Computed values

LaCuGe2 [Cmcm], (001) surface, 8.4 Å film | PBEsol | surface energy γ 1.1 J m-2
Ni3PdFe [P-1], (100) slab, 8.2 Å slab | HSE12s | magnetization M 1.3 μB/atom